DFT results

hexagonal Ag₅Se in P6̄2m by HSE06 hybrid DFT => density of states within about 0.4 eV of the Fermi level 0.174 states/eV per atom
delta-WN in P-6m2, Mg substituting for W, 1 in 18 by optB88-vdW => density of states within about 0.4 eV of the Fermi level 0.473 states/eV per atom
trigonal LaAlGe₂ in P3̄m1 by HSE06 hybrid DFT => density of states within about 0.4 eV of the Fermi level 0.292 states/eV per atom, shear modulus (Hill average) 31.45 GPa, Young's modulus (Hill average) 82.23 GPa, elastic constant C11 106.6 GPa, elastic constant C12 61.00 GPa, elastic constant C13 46.20 GPa
trigonal Co₆NiCu₃ in P3m1, Mn on the Cu site (site 2 of 3), 16.7% Mn-doped by r2SCAN meta-GGA => density of states within about 0.4 eV of the Fermi level 0.780 states/eV per atom, spin polarisation near the Fermi level -54.13 %, net spin moment of the cell 25.44 μB, largest spin moment on one atom 2.996 μB
cubic tantalum carbide, Al on the Ta site, 6.25% Al-doped by r2SCAN meta-GGA => density of states within about 0.4 eV of the Fermi level 0.311 states/eV per atom
cubic Laves phase NbCo₂, W on the Nb site, 1/8 substitution by r2SCAN meta-GGA => density of states within about 0.4 eV of the Fermi level 1.450 states/eV per atom
hexagonal ZrNi₃Ge₂ in P6₃/mmc by MS-PBEl => density of states within about 0.4 eV of the Fermi level 0.612 states/eV per atom
PtPd3Au2 in P4/mmm, neutral Au vacancy, 24-atom cell by r2SCAN meta-GGA => density of states within about 0.4 eV of the Fermi level 1.134 states/eV per atom